Calculated properties

Within r2SCAN, tetragonal CrNiPt14 (space group P4/mmm) is found to have a states at the Fermi level of 1.35 per eV per atom.

Within r2SCAN, monoclinic ordered Sn0.5Ge0.5F3 (space group C2/m) is found to have an electron density of states mass of 1.5 m_e, an effective density of conduction states at 300 K of 4.5e+19 per cm³, a distance to the next conduction band of 1.23 eV, a hole mass of 1.7 m_e, a hole density of states mass of 2.9 m_e and an effective density of valence states at 300 K of 1.3e+20 per cm³.

monoclinic Na2PbCuF6 (space group P21/c) was studied in r2SCAN+U, where its electrons per atom (filled shells, Pb 6s) equals 1.9, its band centre from the valence band top (filled shells, Pb 6s) equals -4.90 eV, its electrons per atom (filled shells, Pb 6p) equals 0.7, its band centre from the valence band top (filled shells, Pb 6p) equals -3.62 eV, its electrons per atom (filled shells, Cu 3d) equals 9.1 and its band centre from the valence band top (filled shells, Cu 3d) equals -3.21 eV.

Within r2SCAN, orthorhombic ErPdGa (space group Pnma) is found to have a resistivity times mean free path along worst axis of 24.0 ×10⁻¹⁶ Ω m².